Calculated properties

Q: What does r2SCAN+rVV10 give for the added Zr atom (originally bonded to 6 F) carrying 4 NMe2 (the surface has 4 F fewer) on β-ZrF<sub>4</sub>(100) carrying one extra ZrF<sub>4</sub> formula unit (1.54 nm² slab cell) (remark: a state may be metastable)?
A: The Bader charge on Zr is 2.45 e, the summed ligand Bader charge is -1.99 e, the distance the Zr atom is displaced outwards is 0.74 Å, the length of the shortest bond between Zr and a surface atom is 2.27 Å and the number of surface atoms still bonded to the Zr atom is 3.